Calculated properties

- MgRh5Zn4 (P4/mmm), (110) surface, 6.4 Å film: HISS (remark: doubtful: it includes the strain energy of another functional's geometry) surface energy 1.9 J/m2
- anti-B-sesquioxide-type Mg3N2 (No. 12), (001) slab, 10.6 Å thick film: HISS ionization energy 4.4 eV
- monoclinic Cu2SiS3, (010) slab, 11.0 Å thick film: HSE06 electron affinity 4.5 eV
- rhombohedral RaRhF6 (No. 166), (11-20) slab, 7.6 Å thick film: r²SCAN (remark: doubtful: the reference from which the result counts may be unsound) surface energy 0.2 J/m2
- monoclinic LiLaC2N4 (No. 11), Na incorporated on the Li sublattice, substituted fraction x = 1/4: optB88-vdW (remark: doubtful: it includes the strain energy of another functional's geometry) substitution energy 0.7 eV
- hexagonal Ba2Zn2SiSn (No. 187), Eu incorporated on the Ba sublattice, substituted fraction x = 1/8: PBEsol density of states within about 0.4 eV of the Fermi level 0.715 states/eV per atom, spin polarisation near the Fermi level 46.49 %, net spin moment of the cell 7.165 μB, largest spin moment on one atom 6.856 μB
- monoclinic Ba2CaTaO6 (No. 12), (010) slab, 8.9 Å thick film: r²SCAN work function 5.8 eV
- monoclinic AlB2N3 (No. 6), C incorporated on the N sublattice (site 4 of 6), substituted fraction x = 1/36: LDA (remark: doubtful: it includes the strain energy of another functional's geometry) substitution energy 4.9 eV
- HfVSi2O7 (C2): B1WC calculated widest gap near the Fermi level 2.938 eV, calculated gap between filled and empty levels 2.938 eV, largest spin moment on one atom 2.645 μB
- monoclinic Ca3PdCu (No. 11), (010) slab, 8.3 Å thick film: r²SCAN work function 2.9 eV
- ZrAu2, (110) slab, approximately 10 Å thick, with Ag on the outermost Au sites: PBEsol density of states within about 0.2 eV of the Fermi level 0.737 states/eV per atom
- CdHg2Se3 (Cc), (010) surface, 6.5 Å film: r²SCAN ionization energy 5.5 eV
- Pd5CuAs (P4/mmm), Al substituting for As, 1 in 4: PBEsol+DMFT largest lasting moment of a d shell in the paramagnet 0.022 μB, largest instantaneous moment of a d shell 0.704 μB
- triclinic Ba2Se3 (No. 2), (001) slab, 13.0 Å thick film: r²SCAN surface energy 0.2 J/m2
- monoclinic TiBrClI (No. 11): N12 (remark: doubtful: it includes the strain energy of another functional's geometry) formation energy -1.2 eV/atom
- monoclinic Na4AgCl5 (No. 12), Te incorporated on the Cl sublattice (site 2 of 3), substituted fraction x = 1/15: LAK (remark: doubtful: it includes the strain energy of another functional's geometry) substitution energy 4.2 eV
- orthorhombic LaNiAu2 (No. 63), (001) slab, 15.0 Å thick film: vdW-DF3-opt2 calculated band gap 0.0 eV
- La2RhSn4 (Amm2), (110) surface, 8.1 Å film: r²SCAN density of states within about 0.2 eV of the Fermi level 0.636 states/eV per atom
- rhombohedral CsCO3 (No. 167), (11-20) slab, 8.9 Å thick film: r²SCAN work function 6.3 eV
- hexagonal KZnP (No. 194), (11-20) slab, 8.1 Å thick film: MACE-MPA-0 (machine-learned potential) surface energy 0.5 J/m2
- monoclinic MgCd3SSe3 (No. 8), (010) slab, 8.5 Å thick film: TASK ionization energy 6.3 eV
- monoclinic ordered MoS0.6Se1.4 (No. 8), 2D form, 2L: HSE06+D3(BJ) mean electron effective mass 0.44 m_e
- monoclinic ordered GaTe0.375Se0.625 (No. 8), neutral interstitial Cu, 32-site supercell, all Δμ = 0 relative to the elemental phases: rVV10 formation energy 1.5 eV
- monoclinic SnTiO3 (No. 11), (010) slab, 7.5 Å thick film: optB86b-vdW electron affinity 3.4 eV